{"formula": "ordered In0.5Al0.25Ga0.25Te0.75Se0.25", "sg": "Cm", "xc": "MS0", "remark": "doubtful: it includes the strain energy of another functional's geometry", "formation energy [eV/atom]": -0.37}
{"formula": "ordered W0.5Mo0.5Ru2Ir", "sg": "Amm2", "xc": "DFT (PBEsol)", "elastic Debye temperature [K]": 502.3}